r2SCAN+D3(BJ) predicts that AuSbSn (space group P3m1) (remark: doubtful: it includes the strain energy of another functional's geometry) has an energy relative to the P-43m structure of -87.24 meV/atom.